With r2SCAN+rVV10, we obtain for cesium potassium protactinium sulfide (Cs₂KPaS₄) [P2/m] an electron mass (along b) of 2.8 m_e and an electron mass (along [101]) of 12 m_e.
With DFT-r2SCAN, we obtain for La3CoGaS7 [P63] an electron mass (along c) of 2.9 m_e.
Calculations on InNbF5 [Imma] with DFT-r2SCAN yield an electron mass (along a) of 2.0 m_e.
With r2SCAN+U, we obtain for zirconium vanadium oxide (Zr₁₁VO₂₄) [P1] an electron mass (at 13° from the normal to the ac plane) of 10 m_e.
With r2SCAN+U, we obtain for cobalt manganese protactinium oxide (Co₂MnPaO₆) [P1] an electron mass (at 3° from c) of 1.9 m_e, an electron mass (at 13° from [1−10]) of 24 m_e and an electron mass (at 11° from [11−1]) of 49 m_e.
With r2SCAN+rVV10, we obtain for K2AuU2Se6 [C2/m] an electron mass (along b) of 1.1 m_e and an electron mass (along a) of 4.2 m_e.
With r2SCAN+rVV10, we obtain for strontium indium phosphide (SrInP) [P3m1] an electron mass (in the ab plane) of 0.37 m_e and an electron mass (along c) of 0.55 m_e.
With r2SCAN+U, we obtain for norrishite (KLiMn₂Si₄O₁₂) an electron mass (along b) of 8.7 m_e.
With r2SCAN+rVV10, we obtain for K₃H₂Cl [P3̄m1] an electron mass (in the ab plane) of 0.66 m_e and an electron mass (along c) of 0.41 m_e.
With r2SCAN+U, we obtain for Li5MnCl8 [Cmmm] an electron mass (along a) of 1.9 m_e.
Calculations on Na2TiSb2Se6 [C2/m] with r2SCAN+rVV10 yield an electron mass (along a) of 2.3 m_e, an electron mass (along b) of 2.5 m_e and an electron mass (normal to the ab plane) of 18 m_e.
With r2SCAN+rVV10, we obtain for ZnN₂H₄Te [P2₁] an electron mass (at 4° from the normal to the bc plane) of 0.29 m_e, an electron mass (along b) of 0.42 m_e and an electron mass (at 4° from c) of 2.1 m_e.
With DFT-r2SCAN, we obtain for KPb₂IO₆ [P2₁/c] an electron mass (along b) of 0.90 m_e, an electron mass (normal to the ab plane) of 1.2 m_e and an electron mass (along a) of 6.9 m_e.
With DFT-r2SCAN, we obtain for LaYCu₂O₂S₂ [P4mm] an electron mass (in the ab plane) of 0.37 m_e and an electron mass (along c) of 0.78 m_e.
With r2SCAN+U, we obtain for Na4Fe3AlO8 [P1] an electron mass (along a) of 15 m_e.
Calculations on calcium yttrium selenide (CaY₂Se₄) [P2/m] with r2SCAN+rVV10 yield an electron mass (along b) of 0.29 m_e, an electron mass (along [101]) of 0.33 m_e and an electron mass (along [10−1]) of 2.9 m_e.
Calculations on Tl4InSbCl12 [P4/mmm] with r2SCAN+rVV10 yield an electron mass (in the ab plane) of 0.74 m_e and an electron mass (along c) of 0.90 m_e.
Calculations on AcCoAsO₆ [C2] with r2SCAN+U yield an electron mass (at 3° from the normal to the bc plane) of 8.3 m_e, an electron mass (at 3° from c) of 34 m_e and an electron mass (along b) of 44 m_e.
Calculations on C₁₂H₁₅BN₂ [P2₁/m] with r2SCAN+rVV10 yield an electron mass (at 9° from [101]) of 1.6 m_e, an electron mass (along b) of 3.2 m_e and an electron mass (at 5° from [10−1]) of 6.0 m_e.
Calculations on TlBaPb2Cl8 [Pmmm] with r2SCAN+rVV10 yield an electron mass (along b) of 3.2 m_e, an electron mass (along a) of 6.8 m_e and an electron mass (along c) of 9.0 m_e.
Calculations on Ca₃SbP [Pnma] with r2SCAN+rVV10 yield an electron mass (along a) of 0.70 m_e, an electron mass (along c) of 0.78 m_e and an electron mass (along b) of 1.4 m_e.
With r2SCAN+rVV10, we obtain for Pb₈O₅(PO₄)₂ [C2/m] an electron mass (at 3° from [10−1]) of 0.28 m_e and an electron mass (across that direction) of 0.44 m_e.
Calculations on silver fluoride (Ag₃F₈) [P2₁/c] with DFT-r2SCAN yield an electron mass (at 9° from the normal to the ab plane) of 3.4 m_e, an electron mass (along b) of 16 m_e and an electron mass (at 9° from a) of 38 m_e.
Calculations on CsLiSiP₂ [C2/m] with r2SCAN+rVV10 yield an electron mass (along b) of 0.12 m_e, an electron mass (at 5° from the normal to the ab plane) of 3.1 m_e and an electron mass (at 5° from a) of 7.8 m_e.
With r2SCAN+rVV10, we obtain for PbAl₂Se₂S₂ [Cccm] an electron mass (along c) of 0.41 m_e, an electron mass (along b) of 0.46 m_e and an electron mass (along a) of 3.3 m_e.
Calculations on RhI₂Br [C2/m] with r2SCAN+rVV10 yield an electron mass (at 3° from [101]) of 0.59 m_e, an electron mass (along b) of 1.1 m_e and an electron mass (at 3° from [10−1]) of 3.0 m_e.
With r2SCAN+U, we obtain for Mn₃Cr(PO₄)₄ [Pm] an electron mass (along b) of 0.99 m_e, an electron mass (at 5° from the normal to the ab plane) of 7.1 m_e and an electron mass (at 5° from a) of 34 m_e.
Calculations on YAgOTe [P4/nmm] with DFT-r2SCAN yield an electron mass (in the ab plane) of 0.69 m_e and an electron mass (along c) of 0.48 m_e.
Calculations on zinc manganese bromide (Zn₂MnBr₆) [Ibam] with r2SCAN+U+rVV10 yield an electron mass (along a) of 0.37 m_e, an electron mass (along c) of 0.39 m_e and an electron mass (along b) of 0.44 m_e.
Calculations on parawollastonite-type cadmium metasilicate with DFT-r2SCAN yield an electron mass (at 10° from [10−1]) of 0.42 m_e and an electron mass (across that direction) of 0.39 m_e.
With DFT-r2SCAN, we obtain for Ca₃Ge₂As₄ [P2₁/c] an electron mass (at 13° from the normal to the bc plane) of 0.33 m_e, an electron mass (at 13° from c) of 0.71 m_e and an electron mass (along b) of 1.9 m_e.
With r2SCAN+U, we obtain for zinc chromium titanium oxide (ZnCr₂TiO₆) [R3] an electron mass (in the ab plane) of 5.4 m_e and an electron mass (along c) of 3.0 m_e.